Computed values

HfN (space group Fm-3m), Mn migration by the vacancy mechanism, on N's site, paired with a vacancy of N by DFT-r2SCAN (remark: not checked against measurements; activation energies built on it missed their lab check) → migration barrier (in all three dimensions) 2.46 eV, top of the highest hop in which the guest moves (above the lowest guest-vacancy pair) 1.87 eV
Ir on W(100) in pseudomorphic registry by DFT-PBEsol (remark: the same calculation in r2SCAN+rVV10 missed its lab check on wetting) → energy per atom to add monolayer 1 from the unstrained bulk metal (negative if it wets) -0.94 eV, energy per atom to add monolayer 2 from the unstrained bulk metal 0.82 eV, energy per atom to add monolayer 3 from the unstrained bulk metal 0.57 eV, change in surface energy from the first monolayer, against the bulk metal -1.52 J/m², binding energy per atom of the first monolayer against free atoms (positive if bound) 9.32 eV, energy per atom to bury the first monolayer under the substrate's top layer 1.30 eV
the gas-phase reaction MoOF4 + Si(NH2)3 → MoF4 + Si(O)(NH2)3, second reactant: a molecular model of a K centre, which is a threefold Si with an unpaired electron; surface modeled: silicon nitride by ωB97M-V on a saddle from the learned potential OrbMol-v2 (remark: not checked against measurements; DFT didn't confirm this saddle) → transition-state electronic energy relative to the separated reactants (doublet path, step 2 of 2) 64.0 kJ/mol
orthorhombic Ni2Si (dinickel silicide) (space group Pnma), boron interstitial (B(i)) by PBEsol + defect scattering theory (remark: not checked against measurements) → residual resistivity in the dilute limit (averaged over directions) 27.6 μΩ cm per at.%
hydrogen-passivated Si(111) surface with one H per outermost Si atom, O atom (in H2O4Ru; bonded to H and Ru, and to Si of the surface; one of 2 alike) of reacted RuO4 (split into Ru (on Si), 2 × OH (with H from the slab, on Si) and 2 × O (on Si)), surface coverage 0.87 nm⁻² by HSE06 ΔSCF on r2SCAN+rVV10 geometries (remark: not checked against measurements; other products may be lower) → core-level O 1s binding-energy shift (relative to O bonded to Ru in gaseous RuO4) -1.98 eV
Pt2Al3 (space group P-3m1), Al vacancy, site of multiplicity 2 and symmetry 3m. by r2SCAN + dilute-defect thermodynamics with r2SCAN vibrations (remark: this method missed its lab check on diffusion in compounds) → log10 of the equilibrium concentration per lattice site at 400 °C (stoichiometric crystal) -16.4, log10 of the equilibrium concentration per lattice site at 400 °C (0.2 at.% excess Al) -20.7, log10 of the equilibrium concentration per lattice site at 400 °C (0.2 at.% excess Pt) -10.9
amorphous-phase InGaZnO4, Ga atom (bonded to 5 O at 1.93 to 1.97 Å), melt-quench model no. 4, without defects by HSE06 on r2SCAN geometries (remark: such values missed their lab check; a learned potential made the glass) → quadrupole coupling C_Q of ⁷¹Ga 17.1 MHz
shorted metal-ferroelectric-metal structure of Pca2_1 HfO2(001) with Ru(0001) as top and bottom electrodes, hcp ruthenium constrained to the film's in-plane cell, film 8 cationic layers thick, one domain, sharp interfaces, polarization defined against the cubic fluorite parent by PBEsol with a finer k-mesh on r2SCAN+rVV10 geometries (remark: the same calculation in HSE06 missed its lab check; the electrode is strained by up to 6.4%) → electron barrier (interface that the polarization points away from) 2.18 eV, electron barrier (interface that the polarization points toward) 2.38 eV, hole barrier (interface that the polarization points away from) 2.23 eV, hole barrier (interface that the polarization points toward) 2.03 eV
gas-phase reaction Al(N(CH3)2)2(iPr-amd) → Al(CH3CH(CH3)NC(CH2)NCH(CH3)CH3)(N(CH3)2) + HN(CH3)2, iPr-amd: N,N'-diisopropylacetamidinate by PBE0-D3(BJ) (remark: the same calculation in ωB97M-V missed its lab check on main-group barriers; the saddle lies below the separated products) → activation enthalpy at 298 K (one step) 161.7 kJ/mol, activation entropy at 298 K and 1 bar (one step) -41 J/(mol K)
clean (100) surface of TiN, reaction [C4H3S]* + Ru(tmm)(CO)3 → [C4H3S]Ru(tmm)(CO)2* + CO (Ru(tmm)(CO)3 = tricarbonyl(trimethylenemethane)ruthenium) at a full inhibitor layer of thiophene (bound by thiophene → C4H3S* + ½ H2; 3.9 per nm²), 1.78 nm² supercell by r2SCAN+rVV10 (remark: not checked against measurements) → transition-state energy (relative to the separated reactants) 1.07 eV, activation barrier (from the adsorbed state) 1.88 eV, reaction energy (from the separated reactants to the adsorbed products) 0.68 eV, reaction energy (from the separated reactants to the separated products) 0.72 eV
hexagonal MoP (molybdenum phosphide) (space group P-6m2), free-standing (0001) slab, 1.11 nm thick,, 7 atomic layers, Mo-terminated on both sides, ordered N adlayer of 5.5 atoms/nm² on the top surface by DFT-r2SCAN (remark: this method missed its lab check on elements' work functions) → work function (mean of the top and bottom faces) 4.48 eV
tetragonal CaRh2Si2 (space group I4/mmm), at the r2SCAN equilibrium geometry by DFT-PBEsol → ballistic conductance per area (across the (001) plane) 0.539 ×10¹⁵ S/m², ballistic conductance per area (across the (100) plane) 0.431 ×10¹⁵ S/m², ballistic conductance per area (across the (110) plane) 0.426 ×10¹⁵ S/m², ballistic conductance per area (across the (101) plane) 0.448 ×10¹⁵ S/m², ballistic conductance per area (across the (111) plane) 0.434 ×10¹⁵ S/m²
cubic Mo3Al (space group Pm-3n), (210) face, outer planes as cut: Mo/AlMo4/Mo/Al at depths of 0.0/0.6/1.1/1.7 Å by r2SCAN+rVV10//rev-vdW-DF2 (remark: not checked against measurements) → surface energy (at mid-range chemical potentials) 3.48 J/m2
amorphous hydrogenated silicon carbide (a-SiC:H) containing 42 at.% hydrogen (Si40C44H60 model), reaction Si-CH3 + H2O → Si-OH + CH4 of one molecule with one Si-CH3 bond, single representative site, Si-C length 1.88 Å, attacked Si coordination 1 H + 3 C, leaving C coordination 3 H + 1 Si, angles at C of 109, 111 and 115 deg to the bond by r2SCAN on r2SCAN+rVV10 geometries (remark: the same calculation in r2SCAN+rVV10 missed its lab check on reaction energies; the glass is a bond-switching model) → reaction energy (from the free gas and the empty glass, with the by-product removed to the gas, negative if favourable) -1.42 eV
amorphous oxide of In and Zn in the atomic ratio 1:2, Zn atom (bonded to 5 O and 1 H; to 5 O without the defect; 1.75 Å from the defect) at interstitial H (charge -1; as H on metal; nearest metals Zn at 1.7 Å, Zn at 1.7 Å, Zn at 1.8 Å, Zn at 2.8 Å and In at 3.2 Å) by HSE06 on r2SCAN geometries (remark: such values missed their lab check; a learned potential made the glass; it may ionize in a larger cell; usually not the lowest form at this charge) → quadrupole coupling C_Q of ⁶⁷Zn 19.3 MHz
amorphous In-Ga-Zn-O (In:Ga:Zn = 1:1:4), O atom (neighbours Ga at 1.82 Å (which has 4 O), Zn at 1.92 Å (4 O), In at 2.19 Å (6 O)), melt-quench model no. 2, without defects by r2SCAN ΔSCF (remark: not checked against measurements; a learned potential made the glass) → core-level O 1s binding-energy shift (relative to its element's mean in the defect-free film) -0.03 eV
reaction Mo(CH2CHCH2)Cp(CO)2(g) + 14/3 O3(g) → Mo(s) + 6 CO2(g) + 4 CO(g) + 5 H2(g) by optB88-vdW//rev-vdW-DF2 (remark: this method missed its lab check, putting depositions too far uphill) → electronic reaction energy -30.22 eV, reaction free energy with each gas at 1 bar (200 °C) -37.07 eV, reaction free energy with each gas at 1 bar (300 °C) -38.31 eV, reaction free energy with each gas at 1 bar (400 °C) -39.56 eV
bare Ru(0001), Cl atom (in CH3AlCl; bonded to Al, and to Ru of the surface) of reacted AlMeCl2 (split into CH3AlCl (on Ru) and Cl (on Ru)), coverage 0.99 per nm² by r2SCAN ΔSCF on r2SCAN+rVV10 geometries (remark: its lab check passed, but had no case like this; other products may be lower) → core-level Cl 2p3/2 binding energy (from the Fermi level, calibrated to one measured line) 198.50 eV
single Si_Al defect in the first atomic layer of CoAl(110) (Al/Co termination) by r2SCAN+rVV10 on rescaled rev-vdW-DF2 geometries (remark: the same calculation in rev-vdW-DF2 missed its lab check on pure metals; the slab may have a lower magnetic state) → substitution energy (Si taken from solid Si, Al returned to solid Al) -0.39 eV, segregation energy (from the like site 4.1 Å deep, negative if this site is favored) -0.34 eV
H* transfer to an acac ligand of Ir(acac)2* giving Ir(acac)* + Hacac* on Ir(111), Hacac: acetylacetone (enol), acac: acetylacetonate by RPBE//rev-vdW-DF2 (remark: this method puts whole depositions too far uphill) → reaction energy (each species adsorbed separately) -0.24 eV
Ge(100)-(2×1) bearing one H and one OH per dimer, with the OH groups lined up along one side of the row, etch step (*Ge)2(*GeH)Ge(OH) + HF(g) + H2O(g) → (*Ge)2(*GeH)GeF + H2O(g) + H2O(g) (HF replacing OH, with H2O as the proton's relay), at a site where one Ge atom starts bonded to O at 1.80, Ge at 2.44, Ge at 2.45, Ge at 2.51 Å, 1.28 nm² cell by transition-state theory on HSE06-D3(BJ)//r2SCAN+rVV10 (remark: r2SCAN+rVV10 missed its lab check on barriers; the products lie above the transition state) → log10 of the rate constant of crossing the barrier in s⁻¹ (from the adsorbed state, 25 °C) 2.4, log10 of the rate constant of crossing the barrier in s⁻¹ (from the adsorbed state, 250 °C) 6.6, log10 of the rate constant of crossing the barrier in s⁻¹ (from the adsorbed state, 600 °C) 8.8
CH3 on CH3-precovered Rh(111) (precoverage 6.0 nm⁻²), surface cell area 1.01 nm² by rev-vdW-DF2 (remark: this method missed its lab check on clean surfaces) → adsorption energy (negative if bound) -1.96 eV, change in adsorption energy from the clean surface (positive if weaker) 0.17 eV
amorphous SiO2 with 4.1 OH per nm², reaction [C6H4N3]* + Mo(CO)6 → [C6H4N3]Mo(CO)5* + CO at a full inhibitor layer of benzotriazole (bound by benzotriazole + OH* → C6H4N3* + H2O; 2.1 per nm²), 1.45 nm² cell by rev-vdW-DF2//r2SCAN+rVV10 (remark: not checked against measurements; an unconfirmed saddle; one patch of a glass that a learned potential made; the slab has a lower form) → transition-state energy (relative to the separated reactants) 1.00 eV, activation barrier (from the adsorbed state) 1.58 eV
rutile TiO2 with 2 Al for Ti and 1 O vacancy in 16 formula units, lowest arrangement found, (101) film at +1% biaxial strain, space group P1, the ideal rutile cell's axes by DFT (LDA) (remark: not checked against measurements; the rutile cell can't hold a distortion that may lower it; for one orientation of the dopants; undoped rutile TiO2 comes out much too soft; includes local shifts around the defects) → mean polar displacement of Ti along a 0.034 Å, mean polar displacement of Ti along b 0.035 Å, mean polar displacement of Ti along c 0.007 Å
the gas-phase reaction Sb(NEt2)3 → Sb(NEt2)2 + NEt2 by ωB97M(2)//PBE0-D3(BJ) (remark: not checked against measurements) → bond dissociation enthalpy at 298 K 235.7 kJ/mol
interstitial O at the coincidence interface of Al-terminated θ-CuAl2(001) with Ti(0001), solute coverage 1 atom per 1.08 nm², 3:15 coincidence cell, 15° rotation, Ti strained 0.1% and -3.6% by DFT-PBEsol (remark: the same calculation in r2SCAN missed its lab check; an idealized interface, with no sites tried inside the Ti; the partner has distorted; the interface was relaxed in a higher electronic state; the fracture surfaces are metastable; the conductor would break within itself first) → Rice-Wang change in the work of separation per solute atom (negative if embrittling) (solute on the Ti fracture surface) -0.85 eV
one copper atom incorporated on the tantalum sublattice of Al3Ta at 4.0 Å below the aluminum-terminated (110) face by RPBE on rescaled rev-vdW-DF2 geometries (remark: the same calculation in rev-vdW-DF2 missed its lab check on pure metals) → substitution energy (Cu taken from solid Cu, Ta returned to solid Ta) 1.42 eV
gas-phase DI process e⁻ + ScCl2(NCO) → 2e⁻ + ScCl2⁺ + NCO by B2GP-PLYP-D3(BJ)//ωB97X-D3(BJ) (remark: not checked against measurements) → thermochemical threshold energy at 0 K 12.53 eV
cubic indium oxide, silicon-on-indium substitution (Si(In)), In position of site symmetry S6, defect charge +1, defect density 1E20/cm³, electron-phonon scattering not included by HSE06 (partly with r2SCAN force constants) + T-matrix and Boltzmann transport (remark: the same calculation in r2SCAN missed its lab check on dopants that give free carriers; the defect's scattering is probably a little low) → lattice thermal conductivity at 200 K 19.4 W/(m K), lattice thermal conductivity at 400 K 8.75 W/(m K), lattice thermal conductivity at 600 K 5.97 W/(m K)
4H-silicon carbide (space group P63mc), arsenic–carbon defect pair (As(Si)–C(Si)), 4H polytype, charge +1, C1 symmetry, local vibrational mode: the 2nd highest of 6 found about its light atoms, mostly of atoms other than the defect's C, in a phonon gap by DFT-r2SCAN (remark: the defect has a further local mode, which wasn't calculated) → share of the mode's kinetic energy (on a C 1.67 Å from the defect's C, the higher in share of 2 such) 0.16, share of the mode's kinetic energy (on a nearby C, the higher in share of 2 such) 0.15, share of the mode's kinetic energy (on a C 1.68 Å from the defect's C) 0.15, share of the mode's kinetic energy (on a C 1.69 Å from the defect's C) 0.10, share of the mode's kinetic energy (on a nearby C, the lower in share of 2 such) 0.06, share of the mode's kinetic energy (on a C 1.67 Å from the defect's C, the lower in share of 2 such) 0.06
GaAs (gallium arsenide), ruthenium-on-gallium substitution (Ru(Ga)), charge +1, defect conc. 1E20 cm-3, w/o free-carrier scattering by r2SCAN + T-matrix and Boltzmann transport (remark: this method missed its lab check on dopants that give free carriers) → lattice thermal conductivity at 300 K (with only the defect's mass change) 38.9 W/(m K)
HfO2, polar orthorhombic phase (Pca21), (111)-oriented film, 0% biaxial strain by HSE06 on r2SCAN+rVV10 geometries (remark: not checked against measurements) → calculated band gap 6.14 eV